Simulation summary

* AlSn3I5Cl4 (space group P-3): DFT-r2SCAN formation energy -0.9 eV per atom
* LuTa4Re3Os2 intermetallic (space group No. 123): DFT-r2SCAN formation energy -0.5 eV per atom
* erbium zinc silicide ErZnSi (space group No. 194): DFT-r2SCAN formation energy -0.7 eV per atom
* lithium gadolinium aluminum oxide Li2GdAlO4 (space group No. 121): DFT-HSE06 formation energy -2.8 eV per atom